Calculated properties

According to PBEsol on HSE06 geometries, Mn on Hf's site in HfSiO4 in I41/amd (charge -2, spin 5/2, about D2d symmetry, nucleus: Mn with 8 O at 2.17 to 2.42 Å, part of the defect and with the most spin) (remark: not checked against measurements) has a quadrupole coupling eQVzz/h of ⁵⁵Mn of 28.8 MHz.
According to HSE06, a nearest-neighbor $\mathrm{Mn_{Ga}}$–$\mathrm{v_{Ga}}$ pair in wurtzite gallium nitride (charge +1, spin 2, about C1 symmetry, nucleus: Mn with 4 N at 1.68 to 1.86 Å, part of the defect and with the most spin) (remark: not checked against measurements; a state with opposed spins is lower; the ground state is unsure) has a quadrupole coupling eQVzz/h of ⁵⁵Mn of -31.1 MHz and a field-gradient asymmetry η of 0.88.
At the PBEsol on HSE06 geometries level, $\mathrm{Mn_{Al}}$ in wurtzite aluminum nitride (charge -1, spin 5/2, about C3v symmetry, nucleus: Mn with 4 N at 2.06 to 2.08 Å, part of the defect and with the most spin) (remark: not checked against measurements) shows a quadrupole coupling eQVzz/h of ⁵⁵Mn of 5.40 MHz.
At the DD-PBE0 on HSE06 geometries level, Mn on Ti's site in rutile TiO2 in P42/mnm (charge 0, spin 3/2, about D2h symmetry, nucleus: Mn with 6 O at 1.90 to 1.93 Å, part of the defect and with the most spin) (remark: not checked against measurements) shows a quadrupole coupling eQVzz/h of ⁵⁵Mn of 14.3 MHz.
According to r²SCAN on HSE06 geometries, $\mathrm{Mn_{Si}}$ in zinc-blende silicon carbide (3C polytype, charge +1, spin 1, about Td symmetry, nucleus: Mn with 4 C at 1.92 Å, part of the defect and with the most spin) (remark: not checked against measurements; may be spin-contaminated) has a quadrupole coupling eQVzz/h of ⁵⁵Mn of 0.00 MHz.
At the r²SCAN on HSE06 geometries level, $\mathrm{Mn_{i}}$ in zinc-blende GeSi (an ordered alloy, charge +1, spin 2, about C3v symmetry, nucleus: Mn with 4 Si at 2.40 to 2.52 Å and 6 Ge at 2.81 to 2.83 Å, part of the defect and with the most spin) (remark: not checked against measurements) shows a quadrupole coupling eQVzz/h of ⁵⁵Mn of -45.8 MHz.